Simulation summary

* SbAs, (11-20) film, about 10 Å thick, with Bi for the outermost Sb: HSE06 calculated VBM–CBM gap 0.00 eV